Calculated properties

compound, system, theory, remark, result
amorphous phase of SrTiO3, "reaction Sr-O + H2O → Sr-OH + H-O of one molecule with one Sr-O bond, single typical site, bond length 2.59 Å, first shell of target Sr: 7 O, of leaving O: 1 Ti and 3 Sr, angles to the bond at O: 106°, 110°, 118°", PBE0-D3(BJ) on r²SCAN+rVV10 geometries, a learned potential made the glass; the attacked bond doesn't fully break, theoretical gap of the cell at Γ (at the transition state) 5.38 eV; theoretical gap of the cell at Γ (in the product) 5.24 eV
second intermediate in the aqueous cleavage of the Si-O bond of Si(CH3)(OH)2-OH (a cluster model of a low-k organosilicate) by HF2⁻, "3 further explicit waters, etchant at 1 mol/L, associative path; at this point: adduct", B3LYP-D4/C-PCM, -, Si-O distance (bond to the leaving group) 1.688 Å; Si-F distance (new bond) 1.732 Å; angle between the new bond and the bond to the leaving group 92 degrees
"aqueous-phase rupture of the Si–O linkage by H2O, facilitated by H3PO4, in hafnium silicate modeled as the cluster Si(OH)3-OHf(OH)3", "with 3 extra explicit water molecules and 1 M etchant, via an associative route", LC-ωPBE-D3(BJ)/SMD//B3LYP-D4, "this method missed its lab check; the metal has fewer neighbors than in many solids, so may react far more easily than its film; the metal may hold too few waters; forms with a further bridge, which can be much lower, were left out", "Gibbs energy barrier at 25 °C (largest rise from the reactants or any minimum reached first) 81.7 kJ/mol; log10 of the Eyring rate per bond in s⁻¹ (25 °C, 1 mol/L of etchant) -1.5"
the gas-phase reaction Ni(PF3)3 → Ni(PF3)2 + PF3, -, a collision-limit estimate on ωB97M-V//PBE0-D3(BJ), not checked against measurements, log10 of an upper bound on the high-pressure rate constant in s⁻¹ (200 °C) 2.2; log10 of an upper bound on the high-pressure rate constant in s⁻¹ (300 °C) 4.9; log10 of an upper bound on the high-pressure rate constant in s⁻¹ (400 °C) 6.8